Calculated properties

With SCAN+rVV10, we obtain for Ir replacing vanadium (Ir_V) in alpha-Zn3V2O8 (1 out of 4) (remark: doubtful: it includes the strain energy of another functional's geometry) a substitutional energy of 8.9 eV. Calculations on Cd substituting for Cu (site 1 of 3) in La2AuCu4Sn3 (space group C222) (1 in 12) with HSE06 hybrid DFT (remark: doubtful: it includes the strain energy of another functional's geometry) yield a substitutional energy of 0.2 eV. With PET-OMat-S (machine-learned potential), we obtain for Ga replacing Hf (Ga_Hf) in B1 HfN (1 out of 16) a substitutional energy of 4.2 eV. Calculations on Cr substituting for Sn in rock-salt SnSe (space group Fm-3m) (1 in 16) with SevenNet-0 (machine-learned potential) yield a substitutional energy of 0.5 eV. With SevenNet-l3i5 (machine-learned potential), we obtain for As replacing P (As_P) in tetragonal AgZnPS4 (space group I-4, No. 82) (1 out of 5) a substitutional energy of 0.9 eV. Calculations on Mo replacing Zr (Mo_Zr) (14-fold site) in orthorhombic Zr5Si3 (space group Fmmm, No. 69) (1 out of 20) with PET-MAD-S 1.6 (machine-learned potential) yield a substitutional energy of 0.2 eV. Calculations on Fe replacing Mn (Fe_Mn) (site 1 of 2) in rhombohedral BiInMn2O6 (space group R3, No. 146) (1 out of 8) with TM (remark: doubtful: it includes the strain energy of another functional's geometry) yield a substitutional energy of 1.7 eV. With SevenNet-l3i5 (machine-learned potential), we obtain for Sn replacing Ga (Sn_Ga) (site 2 of 4) in orthorhombic InGa4AlP6 (space group Pmm2, No. 25) (1 out of 8) a substitutional energy of 0.8 eV. Calculations on Al replacing Ga (Al_Ga) in tetragonal HfZr2Ga2 (space group P4/mbm, No. 127) (1 out of 12) with r2SCAN+SOC (remark: doubtful: it includes the strain energy of another functional's geometry) yield a substitutional energy of 0.5 eV. Calculations on Bi substituting for Mo (site 3 of 3) in Mo7CrN8 (space group P3m1) (1 in 14) with DFT-LDA (remark: doubtful: it includes the strain energy of another functional's geometry) yield a substitutional energy of 7.4 eV. With HSE06 hybrid DFT, we obtain for Ga substituting for Ge (site 2 of 4) in SnGe5 (space group C2221) (1 in 20) (remark: doubtful: it includes the strain energy of another functional's geometry) a substitutional energy of 0.2 eV. Calculations on In replacing Cd (In_Cd) in cubic Rb2CaCdF6 (space group Fm-3m, No. 225) (1 out of 4) with DFT (PBEsol) yield a substitutional energy of 0.8 eV. Calculations on Pb replacing In (Pb_In) in rhombohedral InGaZnO4 (space group R3m, No. 160) (1 out of 4) with r2SCAN+rVV10 yield a substitutional energy of 2.8 eV. With SevenNet-l3i5 (machine-learned potential), we obtain for Sb replacing Ge (Sb_Ge) in natisite-type Na2TiGeO5 (1 out of 4) a substitutional energy of 2.2 eV. Calculations on O substituting for N in Sc4N2Se3 (space group C2/m) (1 in 6) with r2SCAN meta-GGA yield a substitutional energy of -2.8 eV. Calculations on Te replacing Se (Te_Se) in rhombohedral TiSn3S6Se2 (space group R-3m, No. 166) (1 out of 4) with r2SCAN meta-GGA yield a substitutional energy of 0.6 eV.